Calculated properties

Crystal, Space group, System, Theory, Typical nearest-neighbour Ti–Ti separation [Å], Typical separation of Ti from its nearest W neighbour [Å], Typical nearest-neighbour W–W separation [Å]
tungsten, Im-3m, "Ti randomly substituted for W, N_defects/N_sites = 12.0/100", PBEsol, 2.93, 2.71, 2.70